Computed values

Task: estimate the r2SCAN+rVV10 result for Ba3(PO4)2 (R-3m).
Answer: formation energy -3.22 eV per atom
Experimentally, Ba3(PO4)2 (R-3m) has a formation enthalpy of -998 kcal/mol (298 K).

Task: estimate the r2SCAN+rVV10 result for Cs2ErGaBr6 (P21/c).
Answer: formation energy -1.82 eV per atom

Q: What does r2SCAN+rVV10 give for ordered Bi2Te0.5S2.5 (R3m)?
A: The formation energy is -0.39 eV per atom.

Task: estimate the r2SCAN result for SrNi2B2 (Cmcm).
Answer: formation energy -0.39 eV per atom

Q: What does r2SCAN give for TaMn4Al4Si6 (I4/mmm)?
A: The formation energy is -0.28 eV per atom.

Task: estimate the r2SCAN+rVV10 result for RuPoBr6 (P-31c).
Answer: formation energy -0.41 eV per atom

Task: estimate the r2SCAN result for PmScSiO5 (P21/c).
Answer: formation energy -3.54 eV per atom

Q: What does r2SCAN give for CuInO (Cc)?
A: The formation energy is -0.96 eV per atom.

Q: What does r2SCAN give for Sr2LaScO5 (C2)?
A: The formation energy is -3.41 eV per atom.

Task: estimate the r2SCAN result for Co2NiPd (P4/mmm).
Answer: formation energy 0.04 eV per atom

Q: What does r2SCAN give for Ni2Pd3Cu (P-3m1)?
A: The formation energy is 0.01 eV per atom.

Q: What does HSE06 give for LiAlTe2 (Pna21)?
A: The formation energy is -0.86 eV per atom.

Q: What does r2SCAN+U give for CoPtGa2O6 (C2/c)?
A: The formation energy is -1.54 eV per atom.

Q: What does r2SCAN+rVV10 give for PbBiO2Br (I4mm)?
A: The formation energy is -1.37 eV per atom.

Q: What does r2SCAN give for Y2Cu5Bi (Cmcm)?
A: The formation energy is -0.38 eV per atom.

Task: estimate the r2SCAN result for TmCrGe (P-6m2).
Answer: formation energy -0.49 eV per atom